Calculated properties

Within r2SCAN, Sc2HfCo5B2 in P4/mbm is found to have a bulk modulus of 164 GPa.